Computed values

crystal & case & functional & remark & result \\
\hline
bilayer of α-In2Se3 (fourfold side up) on α-In2Se3 (fourfold side down) midway between AbBcA BaCcB and AbBcA CbAaC stacking & at +1% biaxial strain, sites lettered from the bottom, anions in capitals & r2SCAN+rVV10 & not checked against measurements & total energy relative to the AbBcA BaCcB stacking 23.56 meV per unit cell; interlayer spacing d (between the facing atomic planes) 3.194 Å \\
bilayer of α-In2Se3-type In2S3 (fourfold side up) on α-In2Se3-type In2S3 (fourfold side down) midway between AbBcA BaCcB and AbBcA CbAaC stacking & sites lettered from the bottom, anions in capitals & HSE06-D3(BJ) on r2SCAN+rVV10 geometries & not checked against measurements; a layer's own planes slip at some shifts, so it may keep its form only by symmetry; sensitive to the layer spacing, which this method didn't relax & total energy relative to the AbBcA BaCcB stacking 30.63 meV per unit cell \\